crystal	symmetry	case	theory	remark	result
gaseous ReS3⁻	-	anion of: rhenium trisulfide	ωB97M-V//ωB97X-D3(BJ)	-	ground state multiplicity M 1
gaseous IrI(CO)⁻	-	doublet, anion of: carbonyliodoiridium	ωB97X-D3(BJ)	-	R_Ir–I 2.619 Å; R_Ir–C 1.801 Å; C–Ir–I angle 180 deg
Mo(N(CH3)2)4/H2O2 thermal ALD process for Mo on Mo(110)	-	doses: 10 Pa for 2 s then 100 Pa for 10 s, with 5 s purges	a mean-field microkinetic model on rev-vdW-DF2 (worse than guessing on published processes)	this model missed its lab check; the model has no sink for the precursor's carbon, so any that stays limits growth; saturation is unsure, as dense layers rebuild the surface; no growth of Mo, with solid MoO2 favoured; that may be false, as this functional puts deposition too far uphill	net number of Mo atoms deposited per unit area per cycle at 100 °C 0.00 atoms/nm²; net number of Mo atoms deposited per unit area per cycle at 200 °C 0.00 atoms/nm²; net number of Mo atoms deposited per unit area per cycle at 300 °C 0.00 atoms/nm²; net number of Mo atoms deposited per unit area per cycle at 400 °C 0.00 atoms/nm²
amorphous InGaZnO4	-	Zn atom (neighbours O at 2.04, 2.07, 2.08 and 2.11 Å; H at 1.71 Å; nearest metal Zn at 2.66 Å; 1.71 Å from the defect) at interstitial H (charge -1; as H on metal; nearest metals Zn at 1.7 Å, In at 1.9 Å, Zn at 2.4 Å, In at 3.1 Å and Ga at 3.5 Å)	r2SCAN meta-GGA	such values missed their lab check; a learned potential made the glass; usually not the lowest form at this charge	⁶⁷Zn NQCC (C_Q) 15.0 MHz; η (EFG) 0.26
cubic diamond (C)	-	substitutional Se dopant (SeC), most stable geometry for each charge state	HSE06 hybrid DFT	-	CTL (+1/0) referenced to the valence band edge, cell volume changed hydrostatically by -1.5% 3.922 eV; CTL (+1/0) referenced to the valence band edge, cell volume changed hydrostatically by +1.5% 3.840 eV; (+1/0) transition level above the valence band maximum under -2% biaxial (001) in-plane strain, for the lowest-energy orientation 3.770 eV; (+1/0) transition level above the valence band maximum under +2% biaxial (001) in-plane strain, for the lowest-energy orientation 3.269 eV; (+1/0) charge transition level above the VBM at -1% strain under uniaxial stress along [110], most favorable defect orientation 3.795 eV
atomic H adsorbed on bare TiN(100)	-	coverage 0.86 per nm²	vdW-DF2	the same calculation in r2SCAN+rVV10 missed its lab check	E_ads (negative for stable adsorption) -2.35 eV; adsorption energy relative to ½ H2 0.10 eV
the gas-phase reaction Al(CH3CH(CH2)CH3)Cl2 → Al(CH3CH(CH2)CH3)Cl + Cl	-	-	r²SCAN+rVV10//PBE0-D3(BJ)	not checked against measurements	298 K enthalpy of reaction 488.9 kJ mol⁻¹
P_N in free-standing monolayer h-BN	-	-	HSE06 hybrid DFT	depends on the cell's size; a lower bound, as the guest's own compounds aren't counted; not checked against measurements	formation energy of the neutral defect under B-rich conditions, with P from black P 1.36 eV; formation energy of the neutral defect under N-rich conditions, with P from black P 4.03 eV
α-cristobalite SiO2 (101) with silanol number αOH = 4.9 nm⁻² (single silanols)	-	C atom (bonded to 2 H, C and Al; one of 3 alike) of intact adsorbed AlEt3, coverage 0.61 × 10¹⁴ cm⁻²	PBEsol ΔSCF on r²SCAN+rVV10 geometries	its lab check passed, but had no case like this	C 1s XPS peak position on a binding-energy scale zeroed at the adsorbate-free surface's vacuum level and calibrated with one measured line 288.57 eV
ordered Ge0.25Si0.75	#115	Si-site Re (ReSi), ordered alloy, Wyckoff position 1c with 4 Si neighbors at an average distance of 2.36 Å, chemical potentials of the pure elements	r²SCAN with HSE06 band edges	not checked against measurements	defect formation energy with EF halfway between the VBM and CBM 2.55 eV; favoured charge state with the Fermi energy at the middle of the band gap -1 e
amorphous WSi2 with one tungsten atom removed	-	mean across local environments, one per site	PBEsol on r²SCAN geometries	not checked against measurements; a learned potential made the glass; sites were chosen for an easy hop of the host's atom	vacancy formation energy relative to bulk W 1.48 eV
amorphous In-Ga-Zn oxide (In:Ga:Zn = 5:1:3)	-	O atom (bonded to 3 In and 1 Ga at 1.88 to 2.23 Å), defect-free, quenched sample 3	HSE06 on r²SCAN geometries	such values missed their lab check; a learned potential made the glass	¹⁷O quadrupolar coupling constant C_Q -2.43 MHz
beta-Si3N4	#176	N-site Ge (GeN), charge -2, spin 1/2, on the N site with 3 Si at a mean 1.74 Å, about Cs symmetry, nucleus: Ge with 3 Si at 2.19 to 2.22 Å, part of the defect, 2.19 Å from the atom with the most spin	PBEsol on HSE06 geometries	this charge is never the stable one; the isotropic part lacks core polarization	isotropic ⁷³Ge hyperfine constant 1.55 MHz; anisotropic ⁷³Ge hyperfine coupling constant b (A∥ = a + 2b) 0.13 MHz
4H-SiC(0001), with one H on each top Si atom	-	surface Si atom (bonded to 3 C, and to C of the adsorbate; level with the adsorbate-free surface's top heavy atom) beside reacted CF2 (turned into CHF2 (with H from the slab, on Si)), coverage 1.02 per nm²	r²SCAN+rVV10	other products may be lower	silicon–carbon bond length 1.88 Å; Si–C(ads) bond length 1.94 Å
bare Rh(111) surface	-	Cl atom (bonded to 3 Rh of the surface) of reacted SiCl4 (split into Cl3Si (on Rh) and Cl (on Rh)), coverage 1.01 × 10¹⁴ cm⁻²	RPBE ΔSCF on r²SCAN+rVV10 geometries	its lab check passed, but had no case like this; other products may be lower	Fermi-referenced Cl 2p3/2 XPS binding energy calibrated to a single measured peak 198.71 eV
gaseous LaCp2	-	name: bis(cyclopentadienyl)lanthanum	ωB97M-V//ωB97X-D3(BJ)	a ground state's spin is unsure; spin-contaminated	energy of the relaxed anion relative to the anion at the neutral geometry -0.09 eV
Zr(NMe2)4 adsorbed on bare rutile SnO2(110)	-	molecular adsorption, coverage 0.78 nm⁻²	r²SCAN+rVV10	the gap nearly closes, so it's sensitive to the cell and method	min. d(Zr–O), adsorbate Zr to surface O 2.12 Å; min. d(N–Sn), adsorbate N to surface Sn 2.23 Å; maximum change in Zr–N bond length upon adsorption 0.327 Å; maximum change in C–N bond length upon adsorption 0.043 Å; maximum change in C–H bond length upon adsorption -0.024 Å
IrI(CO)2 + CO dissociation channel of the isolated IrI(CO)3 molecule	-	-	ωB97M-V//ωB97X-D3(BJ)	not checked against measurements	bond dissociation energy D_0 1.61 eV
wurtzite GaN	#186	Ga-site Pt (PtGa), most stable geometry for each charge state	HSE06 hybrid DFT	not checked against measurements	minimum eigenvalue of the elastic dipole tensor P(q = +1), electron chemical potential at the VBM (positive for a defect that expands the host) 0.6 eV; elastic dipole tensor, middle principal component, q = +1, EF at VBM, positive if the defect expands the lattice 8.8 eV; maximum eigenvalue of the elastic dipole tensor Pij for q = +1 and EF = E_VBM (positive = expansive) 10.7 eV
SiCl/Ru(0001) adsorption system	-	-	rev-vdW-DF2	this method missed its lab check	formation energy referenced to gas-phase SiH4, HCl and H2 -2.64 eV
Ti2PbC	P63/mmc	-	RPBE	not checked against measurements	ballistic conductance per unit area across the (0001) plane 0.265 ×10¹⁵ S/m²; ballistic conductance per unit area across the (10-10) plane 0.683 ×10¹⁵ S/m²; ballistic conductance per unit area across the (11-20) plane 0.682 ×10¹⁵ S/m²; ballistic conductance per unit area across the (10-11) plane 0.676 ×10¹⁵ S/m²; direction-averaged specific Sharvin conductance 0.577 ×10¹⁵ S/m²
individual Re atom on free-standing graphene with a pore-6 defect (six atoms of one ring removed) and 6 O substitutionals on the rim sites	-	-	r²SCAN+rVV10	not checked against measurements; a lower state that displaces an atom of the sheet isn't counted	penetration barrier through the sheet from the most stable site 2.39 eV
NbP	I41md	free-standing 1.09 nm thick (112) film, 10 atomic layers, unlike faces with the top one Nb-terminated	RPBE on rescaled r²SCAN geometries	this method missed its lab check on elements' work functions	electron work function W, mean of the top and bottom sides 3.92 eV
gas-phase reaction SeH(NCO) → SeH + NCO	-	-	r²SCAN-D4//PBE0-D3(BJ)	not checked against measurements	DH_298 (bond dissociation enthalpy) 236.6 kJ mol⁻¹
otherwise hydrogen-covered silicon (110) surface	-	reaction GeH3CH3(g) → GeH2CH3* + H* (dissociative adsorption) at two bonded surface atoms (bare Si and bare Si), slab model with a 1.25 nm² lateral cell	HSE06-D3(BJ)//r²SCAN+rVV10 with a ωB97M-V cluster correction	r2SCAN+rVV10 missed its lab check on barriers	barrier height referenced to the adsorbed state 0.52 eV; ETS relative to separated reactants -0.08 eV; reverse activation energy 2.41 eV; energetic span of the reaction path (largest rise from any state to a later one) 0.52 eV
an O vacancy near the interface of SiO2 on Si(110)	-	5.5 Å into the amorphous SiO2 from interface 2, at a site bonded to 2 Si, Fermi level at the VBM of Si, against O2 molecules	HSE06 hybrid DFT	one site in one model; not checked against measurements	ΔEf, charge state +1 7.47 eV; ΔEf, charge state 0 6.03 eV
an isolated pair of neutral Ni and Zr atoms	-	lowest electronic state found, classical scattering by the repulsive part of the potential, by centre-of-mass energy	scalar-relativistic PBE0	not checked against measurements	elastic momentum-transfer cross section Qm at 100 eV 3.65 Å²; elastic momentum-transfer cross section Qm at 300 eV 2.35 Å²; elastic momentum-transfer cross section Qm at 1000 eV 1.36 Å²; elastic momentum-transfer cross section Qm at 3000 eV 0.721 Å²
Zn5Rb2Sb4	#63	at the r2SCAN equilibrium geometry, lattice constants ordered b < a < c	r²SCAN with spin–orbit coupling	without dispersion, so weakly bound layers or chains may lie too far apart; its Fermi surface is small, so slight doping could change this greatly; it has a gap, or nearly one, in some functional, so may be no metal	ρ₀λ product along a (constant mean free path approximation) 304 ×10⁻¹⁶ Ω m²; resistivity–mean free path product for transport along b, constant-λ approximation 419 ×10⁻¹⁶ Ω m²; (ρ₀λ)_c, constant mean free path 391 ×10⁻¹⁶ Ω m²; ρλ (constant λ, from direction-averaged σ) 364 ×10⁻¹⁶ Ω m²
gas-phase reaction AlBr → Al + Br	-	-	PBE0-D3(BJ)	-	initial-state Al-Br bond length for the ligand that is lost 2.313 Å; total Wiberg-Mayer bond index to the leaving ligand 1.13; relaxed force constant of the breaking bond 162 N/m; Bader fragment charge of the leaving ligand before dissociation -0.83 e; ΔE_elec for dissociation into unrelaxed fragments 446 kJ mol⁻¹
MgO	Fm-3m	B on Mg's site, charge -1, B relaxed off the site, no free-carrier scattering, 1e20 defects/cm³	PBEsol (partly with r²SCAN force constants) + T-matrix and Boltzmann transport	the same calculation in r2SCAN missed its lab check on dopants that give free carriers	lattice thermal conductivity at room temperature with defect scattering from the mass difference only 51.7 W/mK
the gas-phase dissociative electron attachment e⁻ + BuPO3H2 → CH3CH2CH2CH2PO2OH⁻ + H	-	parent molecule: butylphosphonic acid	CCSD(T)//ωB97X-D3(BJ)	not checked against measurements	minimum energy thermochemically required for the reaction at 0 K 0.78 eV
gas-phase ion-pair formation e⁻ + SiH3(tBu) → SiH3⁻ + tBu⁺ + e⁻	-	-	B2GP-PLYP-D3(BJ)//ωB97X-D3(BJ)	not checked against measurements	minimum energy thermochemically required for the reaction at 0 K 8.76 eV